Calculated properties

We ran r2SCAN+SOC on a lead atom occupying a gallium lattice site (5-fold site) in Al4Ga3CuBa2 (C222, orthorhombic) (substitution level 1/9) (remark: doubtful: it includes the strain energy of another functional's geometry) and found that its substitution energy is 0.42 eV.
We ran DFT (PBEsol) on a sodium atom occupying a silver lattice site (5-fold site) in Ag6SiSO8 (I4_1/amd, tetragonal) (substitution level 1/12) and found that its substitution energy is -2.59 eV.
When an indium atom occupying a tin lattice site in SnHfCd2O6 (R3, rhombohedral) (substitution level 1/4) is calculated with PET-OMat-S+D3(BJ) (machine-learned potential), the substitution energy is 1.71 eV.
We ran r2SCAN meta-GGA on a mercury atom occupying a gold lattice site (site 2 of 2) in CuAu3 (Pmmn, orthorhombic) (substitution level 1/24) and found that its substitution energy is 0.26 eV.
We ran DFT-LDA on a mercury atom occupying a cadmium lattice site (next to 3 S and 1 Te) in Cd2MgSTe2 (P3m1, trigonal) (substitution level 1/8) (remark: doubtful: it includes the strain energy of another functional's geometry) and found that its substitution energy is 0.74 eV.
When an antimony atom occupying a germanium lattice site (4-fold site) in IrTi2Ge2 (C2/m, monoclinic) (substitution level 1/12) is calculated with optB88-vdW (remark: doubtful: it includes the strain energy of another functional's geometry), the substitution energy is 1.30 eV.
We ran HSE06 hybrid DFT on As substituting for S in HgIn4P4S (R3m) (1 in 4) (remark: doubtful: it includes the strain energy of another functional's geometry) and found that its substitution energy is 1.77 eV.
When a platinum atom occupying a copper lattice site in CuBS2 (I-42d, tetragonal) (substitution level 1/8) is calculated with r2SCAN meta-GGA, the substitution energy is 1.70 eV.
We ran r2SCAN+SOC on a carbon atom occupying a nitrogen lattice site (next to 3 Mo and 3 V) in Mo2VTiN4 (P-6m2, hexagonal) (substitution level 1/16) and found that its substitution energy is 1.42 eV.
We ran r2SCAN meta-GGA on a vanadium atom occupying a titanium lattice site (site 1 of 2) in ordered Hf0.5Ti2.5NbN4 (I4/mmm, tetragonal) (substitution level 1/10) and found that its substitution energy is 1.27 eV.
We ran AM05 on a lithium atom occupying a palladium lattice site (site 2 of 3) in Pd4Zr3 (R-3, rhombohedral) (substitution level 1/16) (remark: doubtful: it includes the strain energy of another functional's geometry) and found that its substitution energy is 1.25 eV.
When Se substituting for P (site 2 of 2) in In8N3P2As3 (Pm) (1 in 4) is calculated with r2SCAN meta-GGA, the substitution energy is -0.93 eV.
When a gallium atom occupying a tin lattice site in SnPd6Te2 (Cm, monoclinic) (substitution level 1/4) is calculated with r2SCAN meta-GGA, the substitution energy is -0.01 eV.
We ran r2SCAN+D3(BJ) on a strontium atom occupying an indium lattice site (site 2 of 2) in ε-InSe (P-6m2, hexagonal) (substitution level 1/16) and found that its substitution energy is -0.50 eV.
We ran r2SCAN+rVV10 on a bismuth atom occupying a tin lattice site in SnPb5S5Se (P3m1, trigonal) (substitution level 1/4) (remark: doubtful: it includes the strain energy of another functional's geometry) and found that its substitution energy is 0.44 eV.
When Br substituting for Te in Cs2TeI4 (I4/mmm) (1 in 4) is calculated with PET-OMat-S (machine-learned potential), the substitution energy is 1.08 eV.
We ran r2SCAN meta-GGA on an antimony atom occupying a silicon lattice site (next to 6 Ni, 1 Ru and 6 Si) in Ni3RuSi4 (R3, rhombohedral) (substitution level 1/16) and found that its substitution energy is 2.36 eV.
When As substituting for Se in W2SeTe3 (P-3m1) (1 in 8) is calculated with r2SCAN meta-GGA (remark: doubtful: it includes the strain energy of another functional's geometry), the substitution energy is 1.37 eV.
When a niobium atom occupying a tantalum lattice site (next to 10 Co and 2 Rh) in Co8RhTa3 (P2/m, monoclinic) (substitution level 1/6) is calculated with rev-vdW-DF2 (remark: doubtful: it includes the strain energy of another functional's geometry), the substitution energy is 0.24 eV.
When Ge substituting for P in NaAlPO4F (C2/c) (1 in 4) is calculated with MS1 (remark: doubtful: it includes the strain energy of another functional's geometry), the substitution energy is 4.96 eV.
When a silver atom occupying a zinc lattice site in ZnGeO3 (Pnma, orthorhombic) (substitution level 1/8) is calculated with HSE06 hybrid DFT (remark: doubtful: it includes the strain energy of another functional's geometry), the substitution energy is 4.32 eV.
When a zinc atom occupying a silver lattice site in Ag3Pt (Pm-3m, cubic) (substitution level 1/24) is calculated with OFR2 (remark: doubtful: it includes the strain energy of another functional's geometry), the substitution energy is -0.77 eV.
We ran PBEsol+D3(BJ) on a germanium atom occupying a gallium lattice site in GaNa3F6 (R-3, rhombohedral) (substitution level 1/4) (remark: doubtful: it includes the strain energy of another functional's geometry) and found that its substitution energy is 2.70 eV.
When a manganese atom occupying a titanium lattice site in ordered Zr0.5Ti0.5TaSi4 (Pmm2, orthorhombic) (substitution level 1/4) is calculated with r2SCAN meta-GGA, the substitution energy is 1.91 eV.